DFT results

Crystal  Symmetry  Case  Functional  Remark  Result
gas-phase ion-pair formation e⁻ + BMeI → BMe⁺ + I⁻ + e⁻  -  -  ωB97M-V//ωB97X-D3(BJ)  not checked against measurements  thermochemical threshold energy at 0 K 8.14 eV
aqueous [Hf(C3H2O4)(OH)2(H2O)4] complex  -  dodecahedral, singlet, ligand bound by 2 carboxyl O; ligand, in any protonation state: malonate  ωB97M-V/SMD//B3LYP-D4 with 12 explicit outer waters  -  total intrinsic atomic orbital charge on the outer waters 0.01 e
amorphous In-Ga-Zn oxide (In:Ga:Zn = 3:2:1)  -  102 O atoms, defect-free, quenched sample 2  HSE06 on r2SCAN geometries  such values missed their lab check; a learned potential made the glass  mean size of the quadrupole coupling C_Q of ¹⁷O (over all) 3.96 MHz; mean size of the quadrupole coupling C_Q of ¹⁷O (over the 55 bonded to 3 metals) 5.05 MHz; mean size of the quadrupole coupling C_Q of ¹⁷O (over the 46 bonded to 4 metals) 2.73 MHz
Ru(0001) with a quarter monolayer of atomic oxygen adsorbed at hcp hollows in a (2×2) arrangement  -  surface Ru atom (bonded to H and 9 Ru; 1.2 Å below the adsorbate-free surface's top heavy atom) beside reacted HBr (split into Br (on Ru) and H (on Ru)), coverage 0.99 per nm²  r2SCAN+rVV10  other products may be lower  bond length Ru-H 1.86 Å; shortest bond length Ru-Ru 2.56 Å; longest bond length Ru-Ru 2.74 Å
Ge dangling bond (backed by two Si and one Ge) with added H near the interface of SiO2 on relaxed Si0.5Ge0.5(001)  -  1.4 Å into the Si0.5Ge0.5 from interface 1  HSE  one site in one model; a lower structure may be missing; this method missed its lab check  passivation reaction energy (negative if exothermic) exchanging atoms with H2 molecules (Fermi level at mid-gap of Si0.5Ge0.5) -0.78 eV
La-doped wurtzite AlN with La on 8.33% of cation sites  -  (0001) film at -1% biaxial strain, one quasi-random Al44La4N48 cell  r2SCAN+rVV10  -  mean Bader charge of Al 2.49 e; mean Bader charge of La 1.80 e; mean Bader charge of N -2.44 e
CH2CH2OH on CO/Rh(111) at a precoverage of 9.9 CO/nm²  -  1.01 nm² cell  RPBE//rev-vdW-DF2  the same calculation in rev-vdW-DF2 missed its lab check on clean surfaces  formation energy (against CH4(g), H2O(g) and H2(g)) 3.93 eV; change in adsorption energy from the clean surface (positive if weaker) 1.30 eV
Si(100)-(2×1) surface made up of H–Si–Si–NH2 dimers with all NH2 groups on one side of the row  -  band of the symmetric N-H stretch of NH2 bonded to Si (4 modes per cell) at the reacting site before the step N-H* + MoO2Cl2 → N-MoO2Cl* + HCl, 1.2 nm² cell  GGA-PBEsol  not checked against measurements  infrared intensity (per cell, field normal to the surface) 16 km/mol
Al5Mo intermetallic  R-3c, #167  stoichiometric crystal  RPBE + transition-state theory with r2SCAN vibrations  the same calculation in r2SCAN missed its lab check on diffusion in compounds; a lower path may exist  Arrhenius activation energy at 300 °C of the net-transport (not tracer) diffusivity of Mo (in the basal plane) 4.49 eV; log10 of the net-transport (not tracer) diffusivity of Mo in cm²/s at 100 °C (in the basal plane) -59.1; log10 of the net-transport (not tracer) diffusivity of Mo in cm²/s at 300 °C (in the basal plane) -37.9; log10 of the net-transport (not tracer) diffusivity of Mo in cm²/s at 400 °C (in the basal plane) -32.1
NiSi(010) (clean surface, Pnma indexing, b = shortest axis)  -  Al atom (bonded to 2 C and Cl, and to 2 Ni of the surface) of intact adsorbed AlMe2Cl, coverage 0.89 per nm²  r2SCAN on r2SCAN+rVV10 geometries  the thin slab distorts; the surface is metastable, as it has a lower form; at best metastable, as a reacted form is lower  Bader charge of Al (ground state) 2.17 e; Bader charge of Al (with the core hole, counting its charge) 1.58 e; adsorbate's gain of Bader electrons with the core hole (which overstates the charge transfer) 1.21
MeSH adsorbed on β-Si3N4(0001) with 6.0 F and 6.0 NH per nm²  -  coverage 0.67 per nm², intact  r2SCAN+rVV10  -  shortest hydrogen bond (N-H···S, from the surface's H to the acceptor) 2.66 Å; largest change in S-C bond length on adsorption 0.002 Å; largest change in S-H bond length on adsorption 0.002 Å; largest change in C-H bond length on adsorption 0.001 Å
short-circuited TaN(111)/Pca2_1-Hf0.5Zr0.5O2(001)/TaN(111) heterostructure with each electrode terminated by its Ta plane  -  8 cation planes thick, ordered alloy, rock-salt TaN strained to fit the film, abrupt single-domain model, polarization counted from cubic fluorite, polarized from bottom to top, with one O vacancy in the outermost layer at the bottom interface, one per 79 Å², neutral cell  PBEsol on r2SCAN+rVV10 geometries  not checked against measurements; an electrode reconstructed; includes a change in the film far from the defect; includes the electrode's rearranging  vacancy formation energy (relative to O2 at 0 K, uncorrected) 4.70 eV